Simulation summary

r2SCAN+rVV10 predicts that HNMe2 adsorbed on fluorinated bixbyite Y2O3(111), with 3.1 bridging F per nm² (adsorbed without dissociation, 0.52/nm²) has a shortest bond from adsorbate N to surface Y of 2.58 Å and a largest change in C-N bond length on adsorption of 0.017 Å. PBEsol on HSE06 geometries gives substitutional P on the O site in α-quartz O2Si (charge +1, spin 1, about C1 symmetry, nucleus: O with 2 Si at 1.61 to 1.62 Å, 3.25 Å from the atom with the most spin) (remark: the ground state is unsure) an isotropic ¹⁷O hyperfine coupling a of -5.32 MHz, an axial ¹⁷O hyperfine coupling b (A∥ = a + 2b) of -1.61 MHz, a quadrupole coupling eQVzz/h of ¹⁷O of -5.04 MHz and a net spin on the atom (in its Voronoi cell) of 0.029 electrons. transition-state theory on r2SCAN+rVV10 (no better than guessing on published processes) predicts that the initial uptake of bis(ethylcyclopentadienyl)ruthenium with no inhibitor on clean Co(0001) vs. methylated amorphous SiO2 as a proxy for SiOCH, with Si-CH3 and OH densities of 2.8 and 1.4 nm⁻² (at 10 Pa precursor) (remark: this method missed its lab check on sticking probabilities; first steps on ideal surfaces, not a film's selectivity; one patch of a glass that a learned potential made; the slab may have a lower form; this approach missed its lab check on selectivity; uptake on Co(0001) may be too high; uptake on SiOCH may be too high) has a log10 of the uptake rate on Co(0001) over that on SiOCH (250 °C) of 18.6 and a log10 of the uptake rate on Co(0001) over that on SiOCH (350 °C) of 15.3. r²SCAN predicts that an O atom (bonded to 1 In, 1 Ga and 1 Zn; 3.36 Å from the defect) at interstitial H (charge -1; as H on metal; nearest metals Zn at 1.8 Å, In at 1.8 Å, Ga at 2.6 Å, Zn at 2.9 Å and Zn at 3.0 Å) in amorphous In-Ga-Zn oxide (In:Ga:Zn = 1:3:2) (remark: not checked against measurements; a learned potential made the glass; usually not the lowest form at this charge; without the cell's charged background, about 0.2 eV higher per unit of positive charge; with the core hole its sign may differ) has an initial-state O 1s binding-energy shift (relative to its element's mean in the defect-free film) of -0.14 eV and an initial-state O 1s binding-energy shift (relative to the same atom without the defect) of -0.05 eV. one-shot HSE06 on r2SCAN+rVV10 orbitals and geometries predicts that a free-standing (101) film of 6 cation layers cut from rutile (P42/mnm) GeO2 (2×1 cell, with 5 H2O taken up on each face per 46 Å² cell) (remark: not checked against measurements; some molecules are loosely bound and turn easily; sensitive to the arrangement of H) has a change in ionisation energy from the bare film (from the bulk band edge, mean of both faces) of -0.80 eV. r²SCAN gives an O atom (bonded to 1 In, 1 Ga and 1 Zn; 2.71 Å from the defect) at an O vacancy holding one H (charge +1; as H on metal; the missing O was bonded to 2 Ga and 1 Zn; nearest metals Ga at 1.8 Å, Zn at 1.9 Å, Ga at 2.6 Å, Ga at 2.7 Å and Ga at 3.7 Å) in a-In–Ga–Zn–O with cation ratio In:Ga:Zn = 2:1:1 (remark: such values missed their lab check; a learned potential made the glass) a quadrupole coupling C_Q of ¹⁷O of 5.11 MHz and a field-gradient asymmetry η of 0.22. HSE06+rVV10 on r2SCAN+rVV10 geometries predicts that lone W atom on a substrate-free h-BN monolayer with a four-atom hole left by taking out one B and its three nearest neighbours (remark: the same calculation in r2SCAN+rVV10 missed its lab check) has a binding energy (at its deepest site, against the free atom, positive if bound) of 3.57 eV and an energy relative to an adatom on the pristine sheet (at its deepest site) of -3.24 eV. r2SCAN+rVV10 gives the reaction SiMe3Cl → SiMe3* + Cl* (dissociative adsorption) on adsorbate-free Si(100) reconstructed p(2×2) with buckled dimers (lateral cell area of 1.18 nm²) a zero-point correction to the activation barrier (from the adsorbed state) of 0.01 eV, a zero-point correction to the transition-state energy (relative to the separated reactants) of 0.03 eV, a zero-point correction to the adsorption energy before reaction of 0.02 eV and a zero-point correction to the reaction energy (from the separated reactants to the product) of 0.04 eV. r²SCAN gives Si on As's site in cubic BAs (F-43m) (in its lowest form at each charge) (remark: not checked against measurements) a relaxation volume (charge -1, Fermi level at the valence band top) of -2.1 Å³, a relaxation volume (charge -1, Fermi level at the conduction band bottom) of -1.0 Å³, a slope of the formation energy with tensile biaxial strain in the (001) plane (charge -1, Fermi level at the valence band top) of 29 meV/% and a slope of the formation energy with tensile strain under uniaxial stress along [110] (charge -1, Fermi level at the valence band top) of 14 meV/%. r²SCAN gives an O atom (bonded to 3 Ga at 1.83 to 1.99 Å) in amorphous In-Ga oxide (In:Ga = 1:2) (defect-free, quenched sample 2) (remark: such values missed their lab check; a learned potential made the glass) a quadrupole coupling C_Q of ¹⁷O of 5.33 MHz and a field-gradient asymmetry η of 0.26. r2SCAN ΔSCF on HSE06 geometries gives the mean line of the regular O atoms inside the amorphous SiO2 in a stack of amorphous InGaZnO4 capped with amorphous SiO2 (model no. 2) (remark: one small model of the interface; includes this model's interface dipole) a core-level O 1s binding energy (from the valence band maximum of amorphous InGaZnO4, calibrated to one measured line) of 530.58 eV. r2SCAN+rVV10//rev-vdW-DF2 gives the reaction Ru(acac)3(g) + 12 O2(g) → Ru(s) + 15 CO2(g) + 21/2 H2(g) (acac: acetylacetonate) (remark: this method missed its lab check, putting depositions too far uphill) an electronic reaction energy of -43.67 eV, a reaction free energy with each gas at 1 bar (200 °C) of -52.59 eV, a reaction free energy with each gas at 1 bar (300 °C) of -54.07 eV and a reaction free energy with each gas at 1 bar (400 °C) of -55.59 eV. LAK on r2SCAN geometries gives an In atom (bonded to 5 O at 2.06 to 2.26 Å) (the lower in coupling of 2 such) in a-InGaZnO4 obtained at a quenching rate of 3 K ps⁻¹ (quenched structure 1, no defects) (remark: such values missed their lab check, which had only other elements; a learned potential made the glass) a quadrupole coupling C_Q of ¹¹⁵In of 46 MHz. r²SCAN gives one H atom captured in an O vacancy in a-InGaZnO_x (In:Ga:Zn = 1:1:4) (charge: -1, H–In bond: 1.85 Å, H–Zn bond: 1.87 Å, nearest O to H: 2.56 Å) (remark: a learned potential made the glass; this method's wavenumbers just missed their lab check) a highest harmonic wavenumber of H of 1420 cm-1 and a Bader charge of H of -0.46 e. PBEsol gives Mo (Im-3m) (in shear on (123) along [-1-11], other stresses relaxed) (remark: the same calculation in r2SCAN missed its lab check) an ideal shear strength (first peak of the true stress) of 16.3 GPa. DD-PBE0 on r2SCAN geometries gives interstitial Na in amorphous MgSiO3 (Fermi energy at midgap) (remark: not checked against measurements; a learned potential made the glass) a most stable charge state of 1 e.